Calculated properties

formula  space group  case  method  remark  result
monoclinic HfO2  P21/c, #14  Ta_{Hf}–Ba_{Hf}, net spin 0 μB at charge +1 and 1 μB at charge 0  r2SCAN meta-GGA  one charge is never the lowest (negative U); the host also self-traps holes; such energies were too low in their lab check  vertical hole photoionization energy of the defect in charge state +1 4.18 eV
TiSi  Pnma, #62  Ga_{Ti}  RPBE on r2SCAN geometries  not checked against measurements  heat of solution of gallium (references: bulk Ga and bulk Ti) 3.50 eV
3C-SiC  F-43m, #216  Au_{Si}, in its lowest form at each charge  r2SCAN meta-GGA  the spin is unsure; not checked against measurements  min eig(Pij), elastic dipole tensor, q = +1, EF − E_VBM = 0 (positive for expansion) 7.3 eV; second-largest principal value of the elastic dipole tensor Pij at q = +1 with the Fermi level at the valence band edge (positive sign for expansion) 13.6 eV; P_max(q = +1, EF = E_VBM), largest eigenvalue of the elastic dipole tensor (positive = expansion) 13.6 eV
TaCl5/Si-terminated TaSi2(10-12) with an I precoverage of 6.5 nm⁻²  -  1.53 nm² cell  optB88-vdW//rev-vdW-DF2  the same calculation in rev-vdW-DF2 missed its lab check on clean surfaces; the surface itself rearranges; an adsorbed state may be short-lived; the search may have missed a lower arrangement of the layer; the clean surface was searched harder than the layer; it binds differently on the clean surface  ΔΔE_ads vs. clean surface (positive = weaker binding) 0.96 eV
reaction HCl* → Cl* + H* on Al-terminated γ-TiAl(110) precovered with 11.0 Cl per nm²  -  1.37 nm² cell  r2SCAN+rVV10//rev-vdW-DF2  the same calculation in rev-vdW-DF2 missed its lab check on clean surfaces' barriers; the layer has a lower arrangement that the search missed; the surface itself rearranges; counts from the reactant's rearranged layer; the top may be too high, as its layer is in a higher form than the reactant's; may include a further rebuilding of the surface; the layer is metastable; the slab's lower magnetic state isn't used  transition-state level on the energy profile, with the gas-phase reactant as zero 2.05 eV; ETS(covered) − ETS(clean), both relative to the gas phase 2.22 eV
gaseous AsH(NEtMe)2⁺  -  doublet, cation of: bis(ethylmethylamino)arsine  ωB97X-D3(BJ)  -  ZPE 6.291 eV
TiTaN2  I41/amd, #141  Rh_{Ta}, an ordered alloy  PBEsol on r2SCAN geometries  not checked against measurements  heat of solution of rhodium (references: bulk Rh and bulk Ta) 3.69 eV
SiH3CH3(ads) → CH3(ads) + SiH3(ads) on NbSi2(10-12) (Si termination, Br precoverage 6.5 nm⁻²)  -  1.53 nm² cell  rev-vdW-DF2  this method missed its lab check on clean surfaces' barriers; the surface itself rearranges; an adsorbed state may be short-lived; the layer rearranges into a higher form than its reference, and a lower one may exist  reaction barrier measured from the adsorbed reactant 1.73 eV
ferroelectric LiNbO3  R3c, #161  K_{i}  DD-RSH-CAM  a lower state may be missing; the guest may have taken a host atom's site; this method missed its lab check  E(+/0) - E_VBM 5.12 eV; E_CBM - E(+/0) 1.08 eV
Ruddlesden-Popper Sr4Zr3O10  -  (001) film at +2% biaxial strain, space group P21/c, the ideal Ruddlesden-Popper cell's axes a ≤ b, single domain at 0 K and fixed strain  DFT-LDA  not checked against measurements; the Ruddlesden-Popper cell can't hold tilts that may lower it  mean static relative permittivity 32.9; static out-of-plane permittivity 19.1; total (electronic + ionic) dielectric constant along a 39.8; static κ along the b axis 39.8; static εr along c 19.1
amorphous In-Ga-Zn oxide (In:Ga:Zn = 2:1:1)  -  Ga atom (bonded to 4 O at 1.81 to 1.95 Å) (the higher in coupling of 2 such), defect-free, quenched sample 8  r2SCAN with semicore states  such values missed their lab check; a learned potential made the glass  ⁷¹Ga C_Q 24.7 MHz
surface reaction RhO(hfac)(ads) → RhO(ads) + hfac(ads) on Rh(100)  -  hfac: hexafluoroacetylacetonate  harmonic transition-state theory on rev-vdW-DF2  this method missed its lab check on barriers; an earlier saddle may be higher  log10 of the forward rate constant in s⁻¹ at 200 °C 7.2; log10 of the forward rate constant in s⁻¹ at 300 °C 8.1; log10 of the forward rate constant in s⁻¹ at 400 °C 8.8; log10 of the reverse rate constant in s⁻¹ at 300 °C, per site at unit coverages 9.8
low quartz (SiO2)  -  V_{Si}–S_{O}, in its lowest form at each charge  r2SCAN meta-GGA  not checked against measurements  E(0/2-) - E_VBM 4.48 eV
amorphous phase of In-Ga-Zn-O with 5:1:3 cation stoichiometry  -  Zn atom (bonded to 5 O at 1.97 to 2.26 Å), defect-free, quenched sample 6  LAK on r2SCAN geometries  such values missed their lab check; a learned potential made the glass  ⁶⁷Zn quadrupolar coupling constant C_Q 22.8 MHz
IrF6 adsorbed on Ir(211) with a precoverage of 6.4 CH3 nm⁻²  -  1.09 nm² cell  rev-vdW-DF2  -  shortest interfacial F–Ir bond, adsorbate F to surface Ir 2.09 angstrom; maximum Ir-F bond length within the adsorbate 2.03 angstrom
HfZrO4  Pc  Ga on Hf's site next to N on O's site, polar orthorhombic phase, Hf and Zr in alternate (001) planes, charge +3, at a 3-fold site of O, C1 symmetry, local vibrational mode: the highest of 2 found about its light atoms  RPBE at r2SCAN's lattice  its lab check passed, but had no case like this; further local modes may be missing  harmonic vibrational frequency 1163 cm-1
amorphous phase of In-Ga-Zn-O with 5:1:6 cation stoichiometry  -  In atom (bonded to 6 O at 2.09 to 2.40 Å), defect-free, quenched sample 7  r2SCAN with semicore states  such values missed their lab check, which had only other elements; a learned potential made the glass  ¹¹⁵In NQCC (C_Q) -133 MHz
bare Pt(111)  -  ordered monolayer of the thiol C6H5F9S (R-SH → RS* + ½ H2, R = 1H,1H,2H,2H-perfluorohexyl), 3 molecules per nm², 1 per cell  BEEF-vdW on rev-vdW-DF2 geometries  not checked against measurements  monolayer formation energy per molecule from the uncoated substrate and the vapor (negative values favorable) -1.54 eV; substrate workfunction (WF) before SAM deposition 5.92 eV
B at the Mo(110)/TiN(001) coincidence interface  -  one solute atom per 0.84 nm², matched at 12:10 surface cells, rotated by 26.2°, TiN strained by -1.9% and -4.1%  RPBE  the same calculation in r2SCAN missed its lab check; an idealized interface, with no sites tried inside the TiN; the fracture surfaces are metastable  Rice-Wang change in cleavage work per impurity atom (negative when embrittling), impurity left on the TiN side of the cleaved interface 4.05 eV
aqueous cleavage of the Si-O bond of Si-OH at a corner of the cube Si8O12, whose other corners bear H (a cluster model of SiO2) by acid hydrolysis with H3O⁺  -  3 further explicit waters, etchant at 1 mol/L, associative path  ωB97M-V/SMD//B3LYP-D4  this method missed its lab check; probably too high, as the hydronium must stay beside the bond  gas-phase electronic term ΔE‡_gas of the Gibbs energy of activation at 25 °C 4.5 kJ/mol; ΔΔG‡_solv (continuum model, 25 °C) 23.4 kJ/mol; ZPE part of the Gibbs barrier (25 °C) 6.2 kJ/mol; thermal correction to ΔH‡ at 25 °C (ZPE not included) -1.2 kJ/mol; −TΔ‡S (25 °C) 58.9 kJ/mol
amorphous phase of In-Ga-Zn-O with 2:3:1 cation stoichiometry  -  Ga atom (bonded to 4 O at 1.83 to 1.88 Å) (the 2nd highest in coupling of 5 such), defect-free, quenched sample 3  r2SCAN with semicore states  such values missed their lab check; a learned potential made the glass  ⁷¹Ga C_Q 15.8 MHz
gaseous SiMe(NCO)  -  name: (isocyanato)(methyl)silicon  G0W0@ωB97X-D3(BJ)//ωB97X-D3(BJ)  -  binding energy of occupied level 1 counted down from the HOMO, degenerate levels counted once 8.9 eV; binding energy of occupied level 2 counted down from the HOMO, degenerate levels counted once 11.7 eV; binding energy of occupied level 3 counted down from the HOMO, degenerate levels counted once 12.1 eV; binding energy of occupied level 4 counted down from the HOMO, degenerate levels counted once 13.4 eV; binding energy of occupied level 5 counted down from the HOMO, degenerate levels counted once 14.6 eV; binding energy of occupied level 6 counted down from the HOMO, degenerate levels counted once 16.1 eV
amorphous phase of In-Ga-Zn-O with 1:3:6 cation stoichiometry  -  Ga atom (bonded to 4 O; 3.06 Å from the defect) at an O vacancy holding two H (charge +2; as one H on metal and a hydroxyl; the missing O was bonded to 1 Ga and 3 Zn; nearest metals Ga at 1.6 Å, Zn at 2.1 Å, Zn at 2.1 Å, Zn at 2.6 Å and In at 3.4 Å)  HSE06 on r2SCAN geometries  such values missed their lab check; a learned potential made the glass  ⁷¹Ga C_Q -19.4 MHz
fluorinated ZnO(0001) (wurtzite) with a bridging-F coverage of 5.6 nm⁻²  -  etch step *ZnF2 + HF(g) → *ZnF2-F + H (on 1 O), where F is shared with Zn and Zn (HF splitting its H-F bond), 1.08 nm² cell  HSE06-D3(BJ)//r2SCAN+rVV10  the polar slab has an unscreened field  theoretical electronic band gap of the thin slab prior to the step, with surface states included 2.91 eV; pre-reaction highest occupied energy level of the slab with respect to vacuum -7.64 eV; LUMO level of the slab before the etch step (E_vac = 0) -4.73 eV; theoretical thin-slab E_gap incl. surface states after reaction and desorption of any volatile product 2.95 eV; top of the slab's occupied states relative to vacuum at the end of the step, with any evolved gas removed -7.78 eV; lowest unoccupied energy level of the slab relative to vacuum after the reaction step and removal of any gaseous product -4.83 eV
wurtzite AlN  -  H_{i}–Sc_{Al}, charge +1, atom: Al with 4 N at 1.85 to 1.96 Å, 2.0 Å from the defect  HSE06 ΔSCF on r2SCAN geometries  such values missed their lab check, which had only other elements  Al 2p core-level binding energy shift from the defect-free crystal 0.89 eV
gaseous Hf(NMe2)2(NEtMe)  -  name: bis(dimethylamido)(ethylmethylamido)hafnium  binary-encounter-Bethe (BEB) theory on G0W0 levels//ωB97X-D3(BJ)  not checked against measurements  total electron ionization cross section at 50 eV 33.8 Å²; total electron ionization cross section at 70 eV 35.2 Å²; total electron ionization cross section at 100 eV 33.9 Å²; total electron ionization cross section at 200 eV 26.6 Å²; total electron ionization cross section at 500 eV 15.4 Å²; total electron ionization cross section at 1000 eV 9.32 Å²
bare (111)-oriented copper surface  -  O atom (in CO; bonded to C) of the adsorbed product of the step Ni(CO)4 → Ni(CO)3* + CO*, coverage 1.14 per nm²  PBEsol ΔSCF on r2SCAN+rVV10 geometries  its lab check passed, but had no case like this; the product may have lower forms  O 1s BE (vs. EF, one-point calibration to experiment) 531.40 eV
N vacancy near the interface of pseudomorphic Al0.5Ga0.5N on GaN(0001)  -  6.0 Å into the Al0.5Ga0.5N from interface 1, the Ga face, (0001), of GaN against Al0.5Ga0.5N, at a site bonded to 2 Al + 2 Ga  HISS  one site in one model; one charge is only metastable; the same calculation in HSE06 missed its lab check  defect transition level (0/-1) above EV of GaN 4.19 eV
Si(100)-(2×1) with coadsorbed NH2 and H (one pair per dimer, all NH2 along one edge of the dimer row)  -  band of the umbrella of CH3 bonded to C (mixed with the wag of CH2 bonded to C and N; 3 modes per cell) at the reacting site after the step N-H* + Hf(NEtMe)4 → N-Hf(NEtMe)3* + HNEtMe, 1.2 nm² cell  r2SCAN+rVV10  the product may have lower forms  lowest harmonic normal-mode frequency within the band 1368 cm-1; position of the band's highest-lying mode in the harmonic approximation 1377 cm-1
gaseous Co(CO)2(NO)(NMe3)  -  name: dicarbonyl(nitrosyl)(trimethylamine)cobalt  ωB97M-V without VV10//ωB97X-D3(BJ)  not checked against measurements; spin-contaminated  isotropic static electronic polarizability 18.3 Å3
amorphous oxide of In and Zn in the atomic ratio 2:1  -  O atom (neighbours Zn at 2.05 Å (which has 5 O), In at 2.07 Å (5 O), In at 2.20 Å (5 O), In at 2.38 Å (6 O); 3.78 Å from the defect) at an O vacancy (charge 0; the missing O was bonded to 3 In and 1 Zn; nearest metals Zn at 1.8 Å, In at 1.8 Å, In at 2.5 Å, In at 2.7 Å and Zn at 3.8 Å)  r2SCAN ΔSCF  not checked against measurements; a learned potential made the glass  O 1s XPS binding energy shift vs. the mean over O atoms in the defect-free film 0.15 eV
In on Ti's site in amorphous Ti47N33O20  -  mean over sites  r2SCAN meta-GGA  not checked against measurements; a learned potential made the glass; only 2 sites gave a value; sites were chosen for an easy hop of the host's atom  E_bind to an adjacent Ti vacancy (> 0 for attraction) 0.35 eV; ΔE‡ for the hop into a neighboring Ti vacancy 0.24 eV; vacancy-hop activation energy relative to Ti self-diffusion (migration barrier difference minus binding energy) -1.04 eV